Computed values

the aqueous cleavage of the Si-O bond of Si(NH2)(OH)2-OSiH3 (a cluster model of silicon oxynitride) by acid hydrolysis with H3O⁺, 3 further explicit waters, etchant at 1 mol/L, associative path | ωB97M-V/C-PCM//B3LYP-D4 (remark: this method missed its lab check; the change with temperature is unreliable; probably overstates the barrier, as another protonated group would leave first) | log10 of the reaction rate per bond in 1/s from the Eyring equation at 160 °C with 1 M etchant: 7.7
acid hydrolysis of the Si–Si bond in the silicon cluster model Si(SiH₃)₃-SiH₃ by H₃O⁺ in aqueous solution, dissociative mechanism, 3 additional explicit waters, etchant concentration 1 mol/L | PBE0-D3(BJ)/SMD//B3LYP-D4 (remark: this method missed its lab check; the change with temperature is unreliable; probably too high, as the hydronium must stay beside the bond) | log10 of the reaction rate per bond in 1/s from the Eyring equation at 80 °C with 1 M etchant: -19.3 | log10 of the reaction rate per bond in 1/s from the Eyring equation at 160 °C with 1 M etchant: -14.9
aqueous cleavage of the Si-H bond of Si(OH)-H on an edge of a ten-atom cage cut from silicon and capped with H, as on a (100) face (a cluster model of silicon) by water (helped by NH3), associative pathway, 3 additional explicit waters, etchant concentration 1 mol/L | ωB97M-V/C-PCM//B3LYP-D4 (remark: this method missed its lab check; the change with temperature is unreliable; rough, as its top isn't a saddle) | log10 of the reaction rate per bond in 1/s from the Eyring equation at 80 °C with 1 M etchant: -0.8
HF attack on a Ge(OH)₃-OGe(OH)₃ cluster representing GeO₂ with Ge–O bond rupture in aqueous medium, associative pathway, 2 additional explicit waters, etchant concentration 1 mol/L | ωB97M-V/C-PCM//B3LYP-D4 (remark: this method missed its lab check; the change with temperature is unreliable) | log10 of the reaction rate per bond in 1/s from the Eyring equation at 80 °C with 1 M etchant: 4.0
Si–H bond cleavage in the silicon cluster model Si(SiH₃)₃-H by OH⁻ in aqueous solution, associative pathway, 4 additional explicit waters, etchant concentration 1 mol/L | r2SCAN-D4/SMD//B3LYP-D4 (remark: this method missed its lab check; the change with temperature is unreliable) | log10 of the reaction rate per bond in 1/s from the Eyring equation at 80 °C with 1 M etchant: 1.8
aqueous cleavage of the Ti-N bond of Ti(OOH)(OH)2-NHTi(OH)3 (a cluster model of titanium nitride in peroxide) by OH⁻, with 3 extra water molecules treated explicitly, 1 mol L⁻¹ etchant, via hydrolysis | ωB97M-V/C-PCM//B3LYP-D4 (remark: this method missed its lab check; the change with temperature is unreliable; the metal has fewer neighbors than in many solids, so may react far more easily than its film; the metal may hold too few waters; ωB97M-V's barriers on metals are below measured ones; forms with a further bridge, which can be much lower, were left out) | log10 of the reaction rate per bond in 1/s from the Eyring equation at 80 °C with 1 M etchant: 10.7
wet-etch step in which aqueous HF₂⁻ breaks the Ti-O bond of the TiO₂ cluster model Ti(OH)₃-OTi(OH)₃, 3 added explicit waters, c(etchant) = 1 mol/L, via initial addition of the new group to the metal | LC-ωPBE-D3(BJ)/SMD//B3LYP-D4 (remark: this method missed its lab check; the change with temperature is unreliable; the metal has fewer neighbors than in many solids, so may react far more easily than its film; the metal may hold too few waters; ωB97M-V's barriers on metals are below measured ones; forms with a further bridge, which can be much lower, were left out) | log10 of the reaction rate per bond in 1/s from the Eyring equation at 80 °C with 1 M etchant: 8.2
the aqueous cleavage of the Si-O bond of Si(CH3)(OH)2-OSiH3 (a cluster model of a low-k organosilicate) by OH⁻, 1 further explicit water, etchant at 1 mol/L, associative path | r2SCAN-D4/SMD//B3LYP-D4 (remark: this method missed its lab check; the change with temperature is unreliable; with so few waters the barrier may be far off) | log10 of the reaction rate per bond in 1/s from the Eyring equation at 80 °C with 1 M etchant: 4.6